Simulation summary

Compound & Space group & Functional & Electron work function [eV] \\
\hline
(001)-oriented ScZr$_2$V$_3$N$_3$ surface & Pmmn, No. 59 & DFT-r2SCAN & 2.56 \\